DFT results

- As2B3BiGaSb in No. 8: DFT-LDA mean density of states in a window of roughly ±0.2 eV centred on EF 0.087 states/eV per atom